First-principles data

According to GGA-PBE, SnCdCu2O4 [P-3m1, No. 164] (remark: doubtful: the average over energy may be far from the value at the Fermi level itself, and can even change the other way) has a density of states N(E) averaged over approximately E_F ± 0.2 eV of 0.600 states/eV per atom.
According to r2SCAN meta-GGA, a sheet of AgTa2S4 has a density of states N(E) averaged over approximately E_F ± 0.2 eV of 0.315 states/eV per atom.
According to DFT-LDA, SnNiCu2 [Cmcm, No. 63] has a density of states N(E) averaged over approximately E_F ± 0.2 eV of 0.420 states/eV per atom.
According to r2SCAN meta-GGA, A15 V3Ge [Pm-3n, No. 223] (+2% [111] uniaxial strain) has a density of states N(E) averaged over approximately E_F ± 0.2 eV of 1.363 states/eV per atom, an E(ε) − E(0) of 2.216 meV per atom and a uniaxial stress (+ tensile, − compressive) of 3.119 GPa.
At the GGA-PBEsol level, Al2Ta5C3 [R-3m, No. 166] shows a density of states N(E) averaged over approximately E_F ± 0.2 eV of 0.202 states/eV per atom.
According to GGA-PBE, a two-dimensional crystal of NbLuSe6 has a density of states N(E) averaged over approximately E_F ± 0.2 eV of 0.313 states/eV per atom.
At the GGA-PBEsol level, Ni2GeSi [Pmm2, No. 25] (uniaxial ε_[100] = +2%, ε_⊥ = 0) shows a density of states N(E) averaged over approximately E_F ± 0.2 eV of 0.328 states/eV per atom and a mean magnitude of the group velocity on the Fermi surface of 5.713 10⁵ m/s.
According to GGA-PBEsol, AuMg3 [P63/mmc, No. 194] has a density of states N(E) averaged over approximately E_F ± 0.2 eV of 0.304 states/eV per atom.